Calculated properties

missing O atom with H added, near the boundary of amorphous HfO$_{2}$ on amorphous SiO$_{2}$, 2.0 Å into the amorphous HfO2 from interface 1
functional: DFT-HSE06
remark: one site in one model; the defect moves or rebonds away from this site; a lower structure may be missing; the passivant doesn't stay bonded at the defect; a nearby site is lower; a lower state of another sort isn't counted; includes a wider rearrangement of the stack; not checked against measurements
energy released on binding a free H atom, with the Fermi level at the valence-band maximum of amorphous HfO$_{2}$: 4.62 eV

O on N's site with added H near the interface of Si3N4 on the polar faces of GaN, 1.4 Å into the GaN from interface 1, the Ga face, (0001), of GaN against Si3N4
functional: HISS
remark: one site in one model; includes a wider rearrangement of the stack; not checked against measurements
energy required to remove the H atom to a free neutral atom at fixed defect charge +1: -0.12 eV